Calculated properties

Task: estimate the r²SCAN result for LaAg<sub>2</sub> (#63).
Answer: atomic volume 23.3 Å3/atom